aluminium arsenide (F-43m), biaxial tension, ε_xx = ε_yy, σ_zz = 0, z ⊥ (100) by DFT-PBEsol -> true stress averaged over the two in-plane directions at ε_biax = 0.8% 0.85 GPa, true stress averaged over the two in-plane directions at ε_biax = 2% 2.03 GPa, true stress averaged over the two in-plane directions at ε_biax = 4% 3.78 GPa, true stress averaged over the two in-plane directions at ε_biax = 6% 5.29 GPa, true stress averaged over the two in-plane directions at ε_biax = 8% 6.64 GPa, true stress averaged over the two in-plane directions at ε_biax = 10% 7.85 GPa
niobium(III) nitride (Fm-3m), biaxial tension, ε_xx = ε_yy, σ_zz = 0, z ⊥ (110) by DFT (r2SCAN) (remark: in r2SCAN the structure is unstable, or nearly so, even before it's strained) -> true stress averaged over the two in-plane directions at ε_biax = 0.8% 3.78 GPa, true stress averaged over the two in-plane directions at ε_biax = 2% 9.51 GPa, true stress averaged over the two in-plane directions at ε_biax = 4% 17.8 GPa, true stress averaged over the two in-plane directions at ε_biax = 6% 23.7 GPa, true stress averaged over the two in-plane directions at ε_biax = 7% 25.8 GPa, true stress averaged over the two in-plane directions at ε_biax = 7.5% 26.2 GPa